DFT results

Q: What does PBEsol give for ScPd₆Si₂ (space group P-62m, no. 189)?
A: The stiffness matrix element C33 is 178.1 GPa, the stiffness matrix element C44 is 64.87 GPa, the Poisson's ratio νH in the Hill approximation is 0.381, the longitudinal acoustic velocity (polycrystalline average) is 4.964 km s⁻¹, the polycrystalline transverse sound velocity is 2.176 km s⁻¹ and the θD from elastic constants is 299.5 K.